Simulation summary

Within dielectric-dependent PBE0, the a-Si<sub>0.8</sub>Hf<sub>0.2</sub>O<sub>2</sub>/4H-SiC insulator-semiconductor interface (remark: a learned potential made the glass) is found to have a calculated insulator gap of 8.96 eV.